zinc blende GaSb in #216, Cu_Ga defect, charge -2, no free-carrier scattering, 1e20 defects/cm³ by PBEsol (partly with r2SCAN force constants) + T-matrix and Boltzmann transport (remark: the same calculation in r2SCAN missed its lab check on dopants that give free carriers; the defect's scattering is probably a little low; the host's gap nearly or wholly closes in this functional) → κL (300 K, defect IFC perturbation only) 24.2 W m⁻¹ K⁻¹
gas-phase dissociation BMe2(SiMe3)⁺ → BMe(SiMe3)⁺ + CH3 by ωB97M-V//ωB97X-D3(BJ) (remark: not checked against measurements) → ΔE_diss(0 K) 2.20 eV
a-HfO₂ surface, F surface density 6.7 nm⁻², etch step *HfF5 + *O + HF(g) + H2O(g) → *HfF5-F + *O-H + H2O(g) (HF splitting its H-F bond over HfF5 and O, with H2O as the proton's relay), at a site where one Hf atom starts bonded to F at 1.89, F at 2.06, F at 2.09, F at 2.15, F at 2.16, O at 1.96 Å, 1.19 nm² cell by RPBE//r2SCAN+rVV10 (remark: not checked against measurements; an adsorbed atom ends beneath the surface; one patch of a glass that a learned potential made; one site of one small amorphous model; the surface is metastable, as it has a lower form) → ΔE_rxn (separated reactants → separated products, most favourable site found) -0.21 eV
(CH₃)₃CN on Al-terminated Al₃Ta(110) with 17.2 preadsorbed Al atoms per nm², 1.4 nm² cell by rev-vdW-DF2 (remark: this method missed its lab check on clean surfaces) → reaction energy to form it from the gases CH₄, NH₃ and H₂ 1.22 eV, change in adsorbate binding energy from the clean surface (positive = weakened, negative = strengthened) -0.32 eV
Si(100)(2×1) with 0.5 ML OH and 0.5 ML H paired on each dimer, with OH confined to one side of the row, Cl atom (bonded to Al; one of 2 alike) of intact adsorbed AlMeCl2, coverage 0.85 per nm² by r2SCAN ΔSCF on r2SCAN+rVV10 geometries (remark: not checked against measurements; the surface is metastable, as it has a lower form) → core-level Cl 2p3/2 binding-energy shift (relative to Cl bonded to Al in gaseous AlMeCl2) -2.62 eV, initial-state part of the Cl 2p3/2 shift (relative to Cl bonded to Al in gaseous AlMeCl2) -1.00 eV, final-state (screening) part of the Cl 2p3/2 shift (relative to Cl bonded to Al in gaseous AlMeCl2) -1.62 eV
non-crystalline In₂O₃, O atom (neighbours In at 2.04 Å (which has 4 O), In at 2.07 Å (5 O), In at 2.13 Å (5 O); 2.83 Å from the defect) at an O vacancy (charge +2; the missing O was bonded to 3 In; nearest metals In at 2.3 Å, In at 2.4 Å, In at 3.3 Å, In at 3.4 Å and In at 4.0 Å) by HSE06 ΔSCF on r2SCAN geometries (remark: not checked against measurements; a learned potential made the glass; includes a lasting rearrangement of the glass; without the cell's charged background, about 0.2 eV higher per unit of positive charge) → O 1s chemical shift in binding energy, referenced to the average of all O sites in the defect-free film 0.60 eV
CoH(PF₃)₄(ads) → Co(PF₃)₄(ads) + H(ads) on CoSi₂(111) (Si termination, Si precoverage 6.1 nm⁻²), 1.49 nm² cell by harmonic transition-state theory on optB88-vdW//rev-vdW-DF2 (remark: the same calculation in rev-vdW-DF2 missed its lab check on clean surfaces' barriers; the barrier may be too low, as DFT didn't follow the whole path) → lg(k_fwd/s⁻¹) at 200 °C 9.1, lg(k_fwd/s⁻¹) at 300 °C 9.7, lg(k_fwd/s⁻¹) at 400 °C 10.1, log10 of the reaction probability per incident gas molecule at 300 °C -0.5
heterostructure of monolayer WSe₂ on polar monolayer CuBiP₂Se₆, 2×2 on 1×1 cells, the polar layer strained to fit, as the polar layer's dipole switches from away from WSe2 to toward it by HSE06 on r2SCAN+rVV10 geometries (remark: not checked against measurements) → change in conduction band alignment (CBM of WSe₂ referenced to the polar layer's CBM) -0.353 eV, change in the average electrostatic potential at the WSe₂ atoms relative to that at the polar-layer atoms 0.301 V
gaseous ZnMe(SiMe3), name: methyl(trimethylsilyl)zinc by G0W0@ωB97X-D3(BJ)//ωB97X-D3(BJ) (remark: not checked against measurements) → vertical ionization energy from occupied level 8 (counted from the HOMO, degenerate levels as one) 16.4 eV, vertical ionization energy from occupied level 9 (counted from the HOMO, degenerate levels as one) 16.5 eV, vertical ionization energy from occupied level 10 (counted from the HOMO, degenerate levels as one) 21.7 eV, vertical ionization energy from occupied level 11 (counted from the HOMO, degenerate levels as one) 22.7 eV
gas-phase dissociative ionization e⁻ + MnCp(CO)2(NCMe) → MnCp(CO)(NCMe)⁺ + CO + 2 e⁻, NCMe: acetonitrile by r2SCAN-D4//ωB97X-D3(BJ) (remark: not checked against measurements; a ground state's spin is unsure) → thermochemical threshold Eth(0 K) 8.14 eV
amorphous multicomponent oxide with In, Ga and Zn cations in a mole ratio of 2:3:1, O atom (neighbours Ga at 1.86 Å (which has 3 O), Ga at 1.90 Å (4 O), In at 2.48 Å (5 O); 3.23 Å from the defect) at an O vacancy holding one H (charge 0; as H on metal; the missing O was bonded to 1 In, 2 Ga and 1 Zn; nearest metals Ga at 1.9 Å, Zn at 2.1 Å, Ga at 2.5 Å, In at 2.7 Å and Ga at 3.3 Å) by HSE06 on r2SCAN geometries (remark: a learned potential made the glass; it may ionize in a larger cell; this form is never the stable one in HSE06) → s-orbital spin population in the atom's PAW sphere 0.012 electrons, p component of the local spin magnetization in the PAW sphere 0.064 electrons
Se-substituted GaSb (F-43m, 3.12% Se occupancy on the Sb site, 5.5×10²⁰ cm⁻³), periodic array of neutral dopants, at the undoped r2SCAN+rVV10 lattice, no spin-orbit coupling by r2SCAN (remark: not checked against measurements) → conduction valley offset ΔEL from the band edge (undoped host) 0.194 eV, doping-induced shift of the L valley relative to the conduction band edge 0.064 eV, energy above the CBM of the electron valley 0.81 of the way from the zone center to X, without doping 0.557 eV, dopant-induced change in the offset from the band edge of the conduction valley at 0.81 of the Γ–X line 0.114 eV
the gas-phase insertion YCl3 + SiF2 → Y(SiClF2)Cl2 by transition-state theory with Eckart tunneling on ωB97M-V//ωB97X-D3(BJ) (remark: this method missed its lab check on rates; overstated, as the saddle lies below the reactants; may be far slower at low pressure) → log10 of the per-collision reaction probability at 100 °C in the high-pressure limit -3.2, log10 of the per-collision reaction probability at 200 °C in the high-pressure limit -3.6, log10 of the per-collision reaction probability at 300 °C in the high-pressure limit -3.9, log10 of the per-collision reaction probability at 400 °C in the high-pressure limit -4.0
As_Al near the interface of Al₂O₃-capped, cation-terminated In₀.₅Ga₀.₅As(001), 3.2 Å into the amorphous Al2O3 from interface 1, the upper cation-terminated (001) face of In0.5Ga0.5As against Al2O3, at a site bonded to 4 O by TASK (remark: one site in one model; one charge is only metastable; the same calculation in HSE06 missed its lab check) → E(+2/+1) − EV, with EV of In₀.₅Ga₀.₅As 1.00 eV
Br abstraction from adsorbed Al(N(CH₃)₂)3Br, yielding Al(N(CH₃)₂)3* + Br*, on the Al-terminated (110) surface of D023 ZrAl₃ by rev-vdW-DF2 → breaking Al-Br bond distance at the TS 3.06 angstrom, magnitude of the imaginary vibrational wavenumber at the saddle point, slab kept rigid 53 cm⁻¹, Bader charge on the adsorbate in the transition state (net) -1.27 e, ZPE correction to the forward barrier -0.05 eV
reaction 8/3 CoAl(s) + Co(tmeda)Cl2(g) → 2/3 AlCl3(s) + 2 AlN(s) + 11/3 Co(s) + 2 C(s) + 4 CH4(g), tmeda: tetramethylethylenediamine by optB88-vdW//rev-vdW-DF2 (remark: this method missed its lab check, putting depositions too far uphill) → ZPE-uncorrected reaction energy (electronic energies only) -7.86 eV, Gibbs reaction energy at 200 °C, all gases at 1 bar each -9.95 eV, Gibbs reaction energy at 300 °C, all gases at 1 bar each -10.30 eV, Gibbs reaction energy at 400 °C, all gases at 1 bar each -10.64 eV
glassy InGaZnO₄, reaction Zn-O + NH3 → Zn-NH2 + H-O of one molecule with one Zn-O bond, at one 1.97 Å bond picked as typical, with the attacked Zn bonded to 5 O, and the leaving O to 1 Ga, 1 Zn and 1 In at angles of 99° and 126° to the bond by transition-state theory on r2SCAN+rVV10 (remark: not checked against measurements; a learned potential made the glass; other bonds change too; the search is unsure in glasses with a metal; includes the molecule's move from another atom, where it may react more easily; the attacked bond doesn't fully break; no tunnelling or back reaction) → common logarithm of the rate constant in s⁻¹ at T = 400 °C, given a molecule neighboring the bond 4.3, common logarithm of the rate constant in s⁻¹ at T = 900 °C, given a molecule neighboring the bond 8.2
ordered In₀.₂₅Al₀.₇₅P in #215, Ni_In defect, an ordered alloy by r2SCAN (remark: this charge state isn't settled) → Bader charge of the Ni atom in charge state +1 0.39 e
(101) face of alpha-cristobalite SiO₂ carrying 4.9 hydroxyls per square nanometre as single silanols, W atom (in F4HO2W; bonded to 4 F and O, and to O of the surface) of the adsorbed product of the step O-WF5* + H2O2 → O-WF4(OOH)* + HF (earlier: WF6 binds at O-H and loses F as HF), coverage 0.61 per nm² by r2SCAN on r2SCAN+rVV10 geometries (remark: the product may have lower forms; less sure, as electrons probably drifted into a level that the hole pulls down) → Bader atomic charge q(W) in the core-hole final state, hole charge counted 3.08 e, Bader electron gain ΔN of the adsorbate in response to core ionization (overestimates the transferred charge) 0.35
Rh in Fm-3m, step along [001] on the (110) surface, unreconstructed, one layer high, from the vicinal (430) surface with terraces 9.3 Å wide by LDA on rescaled PBEsol geometries (remark: the same calculation in r2SCAN+rVV10 missed its lab check; not converged with the slab's thickness or the k-mesh) → ledge formation energy per edge repeat unit 302 meV, step formation energy β per unit length 80.4 meV/Å
amorphous multicomponent oxide with In, Ga and Zn cations in a mole ratio of 10:1:1, In atom (bonded to 5 O; to 6 O without the defect; 2.60 Å from the defect) at an O vacancy holding one H (charge +1; as H on metal; the missing O was bonded to 4 In; nearest metals In at 2.0 Å, In at 2.5 Å, In at 2.6 Å, In at 3.4 Å and In at 4.2 Å) by r2SCAN (remark: such values missed their lab check, which had only other elements; a learned potential made the glass) → ¹¹⁵In nuclear quadrupole coupling constant (C_Q) 215 MHz, EFG asymmetry parameter η 0.05
ordered AlSb₀.₅As₀.₅ in #115, Si_Sb defect, an ordered alloy by HSE06 → dNN(Si–Al) at q = 0 2.44 angstrom, displacement of Si from the lattice site in charge state 0 0.07 angstrom, dNN(Si–Al) at q = -1 2.42 angstrom, displacement of Si from the lattice site in charge state -1 0.00 angstrom
*CH₃C(O)₂CHC(CH)O + *O → *CH₃C(O)₂CHC(C)O + *OH on Ir(100) by harmonic transition-state theory on rev-vdW-DF2 (remark: this method missed its lab check on barriers) → log10 k_fwd (s⁻¹ per site, unit coverages) at 200 °C 3.5, log10 k_fwd (s⁻¹ per site, unit coverages) at 300 °C 5.1, log10 k_fwd (s⁻¹ per site, unit coverages) at 400 °C 6.3, log10 of the reverse rate constant in s⁻¹ at 300 °C, per site at unit coverages 4.1
one Ag adatom on strained Ta(110) (εxx = εyy = +3%) by transition-state theory on RPBE with r2SCAN+rVV10's prefactor (remark: not checked against measurements) → hopping rate per path in the easiest direction at 25 °C 7.1e+07 s⁻¹, hopping rate per path in the easiest direction at 100 °C 4.8e+08 s⁻¹, hopping rate per path in the easiest direction at 250 °C 4.2e+09 s⁻¹, hopping rate per path in the easiest direction at 400 °C 1.4e+10 s⁻¹